First-principles data

Formula; Case; Functional; Remark; Segregation energy from a substitutional site in bulk Cu (negative if bound) (most stable site) [eV]
Zr located at the Σ5 (001) twist grain boundary of fcc Cu; one impurity atom per 0.64 nm²; DFT-PBEsol; the same calculation in r2SCAN missed its lab check; -0.80